compound & space group & case & functional & remark & ΔE_f [eV] \\
\hline
AlB2-type tantalum diboride & #191 & neutral interstitial nitrogen atom, +0.75% biaxial (0001) strain, 24-atom supercell, B-rich conditions & r²SCAN & doubtful: it includes the strain energy of another functional's geometry & 4.03 \\
ordered Sc₀.₅In₀.₂₅Al₀.₂₅N & #156 & neutral scandium-on-aluminum antisite, 32-site supercell, all Δμ = 0 relative to the elemental phases & PET-OMat-S (machine-learned potential) & - & -1.28 \\
Ge2SnSiO8 & P1 & neutral O vacancy (site 7 of 8), 36-atom cell, from the pure elements & MACE-MPA-0 (machine-learned potential) & - & 3.93 \\
Al₃FeLu₂ & #166 & neutral iron monovacancy, 24-site supercell, all Δμ = 0 relative to the elemental phases & PBE & - & 1.34 \\
CHfNNb & #187 & neutral nitrogen monovacancy, 32-site supercell, all Δμ = 0 relative to the elemental phases & PET-OMat-S (machine-learned potential) & - & 2.45 \\
ordered WS₀.₂₅Se₁.₇₅ & #156 & neutral selenium monovacancy (site 2 of 7), 36-site supercell, all Δμ = 0 relative to the elemental phases & PET-OMAD-S+D3(BJ) (machine-learned potential) & - & 3.30 \\
NbS₄W & - & neutral sulfur monovacancy (next to 1 Nb and 2 W) in a sheet, 36-site supercell, all Δμ = 0 relative to the elemental phases & MACE-MPA-0 (machine-learned potential) & - & 2.40 \\
ordered TiSi₀.₅Ge₀.₅ & #12 & neutral titanium-on-germanium antisite, biaxially strained by +2.4% in the (001) plane (ordered-cell indices), supercell of 36 atoms, chemical potentials of the pure elements & PBEsol & doubtful: it includes the strain energy of another functional's geometry & -0.14 \\
ordered Si₀.₅Ge₂.₅N₄ & #6 & neutral nitrogen monovacancy (site 4 of 8), 28-site supercell, all Δμ = 0 relative to the elemental phases & PBE+D3(BJ) & doubtful: it includes the strain energy of another functional's geometry & 2.51 \\
Cu₃InO₂ & #166 & neutral indium monovacancy, 24-site supercell, all Δμ = 0 relative to the elemental phases & r²SCAN & - & 0.68 \\
ordered Si₀.₅Ge₀.₂₅Sn₀.₂₅ & #115 & neutral silicon-on-tin antisite, 32-site supercell, all Δμ = 0 relative to the elemental phases & LDA & - & -0.27 \\
Hg & P6/mmm & neutral O interstitial, 27-atom cell, from the pure elements & PBEsol & - & 0.02 \\